When a Hf atom (bonded to 7 O at 2.02 to 2.29 Å; 2.1 Å from the defect's centre; 2.3 Å into the amorphous HfO2 from the interface) at an O dangling bond (backed by one Hf) (charge +1; 0.3 Å into the amorphous HfO2 from the interface) in a stack of amorphous HfO₂/monolayer WSe₂ stack is calculated with HSE06 on HSE06+D3(BJ) geometries (remark: one small model of the interface; includes a wider rearrangement of the stack; atoms move off their sites), the q_Hf (IAO, ground state) is 1.64 e.

We ran HSE06 hybrid DFT on a Hf atom (bonded to 7 O at 1.96 to 2.40 Å; bonded to the added O; 0.1 Å into the amorphous SiO2 from the interface) at interstitial O (charge -2; 1.4 Å into the amorphous SiO2 from the interface) in a stack of a-HfO₂/a-SiO₂ stack (remark: one small model of the interface; includes a wider rearrangement of the stack) and found that its q_Hf (IAO, ground state) is 1.61 e.

When a Hf atom (bonded to 5 O at 1.97 to 2.24 Å and 1 N at 2.16 Å; bonded to the added N; 1.5 Å into the orthorhombic Hf0.5Zr0.5O2 from the interface) at an O vacancy with added N (charge +3; spin moment 2 μB; 0.1 Å into the orthorhombic Hf0.5Zr0.5O2 from the interface) in a stack of Hf₀.₅Zr₀.₅O₂ (orthorhombic, (100) orientation) on SiO₂ (amorphous) is calculated with HSE06 hybrid DFT (remark: one small model of the interface; the alloy is an ordered stand-in; includes a wider rearrangement of the stack; atoms move off their sites), the q_Hf (IAO, ground state) is 1.50 e.